Computed values

Task: estimate the DFT-r2SCAN result for Ba2PdH4 in I4/mmm (on the lattice of Ca2PdH4).
Answer: calculated band gap 1.11 eV